First-principles data

formula; case; functional; remark; ¹¹⁵In C_Q [MHz]; quadrupolar asymmetry parameter ηQ
amorphous InGaZnO4 with a low mass density of 5.53 g cm⁻³; In atom (bonded to 5 O at 2.01 to 2.22 Å), undefected host, quenched structure no. 4; r2SCAN; "such values missed their lab check, which had only other elements; a learned potential made the glass; the sign means little, as η is near 1"; -267; 0.96